Calculated properties

GGA-PBEsol gives LaCuO3 (R-3c) (-1% biaxial strain in the (10-10) plane) a N(E) within ~0.2 eV of E_F of 0.268 states/eV per atom, an E_strain of 1.601 meV atom⁻¹ and a mean in-plane stress (negative in compression) of -2.459 GPa.
SOGGA predicts that MnRh2Al3 (P4/mmm) has a N(E) within ~0.2 eV of E_F of 0.473 states/eV per atom, a spin polarization ratio near the Fermi energy of -62.46 % and a largest local spin magnetic moment μ_spin of 1.731 Bohr magnetons.
WC predicts that Hg3Sn2Se2Te3 (R3m) has a N(E) within ~0.2 eV of E_F of 0.299 states/eV per atom.
HSE06 hybrid DFT gives ScZrTi2As2 (I4mm) (lattice parameters set to ScZrTi2Sb2 values) a N(E) within ~0.2 eV of E_F of 0.585 states/eV per atom.
r2SCAN meta-GGA gives HfNb2C3 (P-3m1) a N(E) within ~0.2 eV of E_F of 0.279 states/eV per atom, a Drude ħω_p (rms average over x, y and z) of 5.300 eV, a free-carrier plasma energy in the ab plane of 5.550 eV, a free-carrier plasma energy in the c direction of 4.762 eV, a direction-averaged resistivity scaling figure of merit (ρ_0λ) of 12.56 10⁻¹⁶ Ω m² and a ρλ perpendicular to the c-axis of 11.58 10⁻¹⁶ Ω m².
PBEsol+SOC predicts that LaRh2PtB (P4/mmm) has a N(E) within ~0.2 eV of E_F of 0.175 states/eV per atom.
GGA-PBEsol gives rock-salt GaP a N(E) within ~0.2 eV of E_F of 0.531 states/eV per atom and a mean Fermi velocity ⟨v_F⟩ of 8.355 10⁵ m/s.
rSCAN gives Sc3Cu2Al (P4/mmm) a N(E) within ~0.2 eV of E_F of 0.602 states/eV per atom.
AM05 predicts that V2MoCr (Fm-3m) has a N(E) within ~0.2 eV of E_F of 0.817 states/eV per atom and a mean Fermi velocity ⟨v_F⟩ of 5.250 10⁵ m/s.
optB86b-vdW predicts that Hf2VIn (P4/mmm) has a N(E) within ~0.2 eV of E_F of 1.058 states/eV per atom and a mean Fermi velocity ⟨v_F⟩ of 2.867 10⁵ m/s.
WC gives SrMg5 (F-43m) a N(E) within ~0.2 eV of E_F of 0.555 states/eV per atom.
rSCAN gives ZrWMo2 (Fm-3m) a N(E) within ~0.2 eV of E_F of 0.769 states/eV per atom and a mean Fermi velocity ⟨v_F⟩ of 6.311 10⁵ m/s.
r2SCAN meta-GGA predicts that SnGe3 (R3m) ((0001)-plane biaxial strain: +1%) has a N(E) within ~0.2 eV of E_F of 0.045 states/eV per atom, an E_strain of 2.205 meV atom⁻¹ and a mean in-plane stress (negative in compression) of 1.350 GPa.
GGA-PBEsol predicts that Ba2TaSnO6 (P4/mmm) (under uniaxial strain of +1.5% in the [110] direction) has a N(E) within ~0.2 eV of E_F of 0.099 states/eV per atom, an E_strain of 2.069 meV atom⁻¹ and a σ_uniaxial (tensile > 0) of 3.070 GPa.
r2SCAN meta-GGA predicts that A15 Ti3Ir has a N(E) within ~0.2 eV of E_F of 1.249 states/eV per atom.
GGA-PBEsol predicts that Sn3Ge4C (P3m1) (under uniaxial strain of +2% in the [0001] direction) (remark: doubtful) has a N(E) within ~0.2 eV of E_F of 0.166 states/eV per atom.
r²SCAN+rVV10 gives Sc2AlO (P63/mmc) a N(E) within ~0.2 eV of E_F of 0.415 states/eV per atom.
GGA-PBEsol predicts that Ni2Si (P-62m) has a N(E) within ~0.2 eV of E_F of 0.401 states/eV per atom.
r²SCAN-L gives PtTe2 (P-3m1) (under uniaxial strain of -1% in the [11-20] direction) a N(E) within ~0.2 eV of E_F of 0.390 states/eV per atom, a mean Fermi velocity ⟨v_F⟩ of 4.722 10⁵ m/s, an E_strain of 0.747 meV atom⁻¹ and a σ_uniaxial (tensile > 0) of -0.930 GPa.
DFT-LDA gives Hf3TiCN3 (Pm-3m) a N(E) within ~0.2 eV of E_F of 0.346 states/eV per atom, a Hill shear modulus of 198.1 GPa, a Young's modulus (Voigt–Reuss–Hill average) of 485.9 GPa, a stiffness matrix element C11 of 641.5 GPa, a stiffness matrix element C12 of 123.3 GPa and a stiffness matrix element C44 of 165.3 GPa.
r2SCAN meta-GGA predicts that Cu2SiSe3 (Imm2) (at p = 1 GPa) has a N(E) within ~0.2 eV of E_F of 0.070 states/eV per atom.
optB86b-vdW predicts that Sr2PtPd3 (R-3m) ((10-10)-plane biaxial strain: +1.6%) has a N(E) within ~0.2 eV of E_F of 0.545 states/eV per atom.
vdW-DF-cx gives VMo (Cmmm) (lattice parameters set to VAl values) a N(E) within ~0.2 eV of E_F of 0.976 states/eV per atom and a mean Fermi velocity ⟨v_F⟩ of 4.861 10⁵ m/s.
MGGAC gives AgAuCuSbSe4 (P222) (lattice parameters set to AgAuCuSbTe4 values) a N(E) within ~0.2 eV of E_F of 0.896 states/eV per atom.
r2SCAN meta-GGA predicts that NbMo (Pm-3m) has a N(E) within ~0.2 eV of E_F of 0.566 states/eV per atom and a mean Fermi velocity ⟨v_F⟩ of 8.570 10⁵ m/s.
rMS-RPBEl predicts that SnSe (P3m1) ((0001)-plane biaxial strain: -2.4%) has a N(E) within ~0.2 eV of E_F of 0.049 states/eV per atom.
GGA-PBEsol predicts that MgCuGa (I4mm) has a N(E) within ~0.2 eV of E_F of 0.299 states/eV per atom, a mean Fermi velocity ⟨v_F⟩ of 10.31 10⁵ m/s, a Drude ħω_p (rms average over x, y and z) of 7.941 eV, a free-carrier plasma energy in the ab plane of 7.990 eV, a free-carrier plasma energy in the c direction of 7.843 eV and a direction-averaged resistivity scaling figure of merit (ρ_0λ) of 9.175 10⁻¹⁶ Ω m².
optPBE-vdW predicts that Zr3S5Te (P3m1) (at p = 6 GPa) has a N(E) within ~0.2 eV of E_F of 0.219 states/eV per atom.
TM predicts that Zr3Ir2RhAl3 (P-62m) has a N(E) within ~0.2 eV of E_F of 0.521 states/eV per atom.
rVV10 predicts that Pd3SeS5 (P3m1) (remark: doubtful) has a N(E) within ~0.2 eV of E_F of 0.389 states/eV per atom.
GGA-PBEsol gives trigonal Ti2C (R-3m) a N(E) within ~0.2 eV of E_F of 0.633 states/eV per atom, a mean Fermi velocity ⟨v_F⟩ of 2.962 10⁵ m/s, a Hill shear modulus of 80.88 GPa, a Young's modulus (Voigt–Reuss–Hill average) of 204.4 GPa, a stiffness matrix element C11 of 326.0 GPa and a stiffness matrix element C12 of 80.99 GPa.
HSE06 hybrid DFT predicts that TaW4N5 (Amm2) has a N(E) within ~0.2 eV of E_F of 0.385 states/eV per atom.